{"compound": "180° DW on (010) in o-HfO2 (Pca21)", "system": "with the tetragonal pattern reversed and the polar layers shifted by half a cell, at -2% biaxial strain across the polar axis", "method": "DFT-r2SCAN", "remark": "not checked against measurements", "σ_DW [mJ/m²]": 375.5, "barrier for the whole wall to move one step, with oxygen staying in its cation tetrahedron [mJ/m²]": 396.0, "polarization change across the domain wall, O staying in its cation tetrahedron [μC/cm²]": 117.5}
{"compound": "180° DW on (010) in o-ZrO2 (Pca21)", "system": "no reversal of the tetragonal pattern, polar layers displaced by half a cell, a strained +1.5% and b strained 0% in the plane normal to the polar axis", "method": "DFT-r2SCAN", "remark": "not checked against measurements", "σ_DW [mJ/m²]": 241.5, "barrier for the whole wall to move one step, with oxygen staying in its cation tetrahedron [mJ/m²]": 42.0, "polarization change across the domain wall, O staying in its cation tetrahedron [μC/cm²]": 95.9}
{"compound": "180° DW on (110) in o-Hf0.5Zr0.5O2 (Pca21)", "system": "with the tetragonal pattern kept and the polar layers shifted by half a cell, cations ordered in planes that alternate along a", "method": "HSE06 on r²SCAN+rVV10 geometries", "remark": "not checked against measurements", "σ_DW [mJ/m²]": 337.1, "barrier for the whole wall to move one step, with oxygen staying in its cation tetrahedron [mJ/m²]": 20.3}
{"compound": "(21-30) 180° domain wall in wurtzite AlN", "system": "IDB* wall with one kink per 2.5 unit cells, moving by kink propagation, +1% biaxial strain in the basal plane", "method": "DFT-r2SCAN", "remark": "not checked against measurements", "σ_DW [mJ/m²]": 265, "E_a for one-step motion of the whole domain wall, per unit area [mJ/m²]": 181.5, "polarisation change across the domain wall [μC/cm²]": 260.1}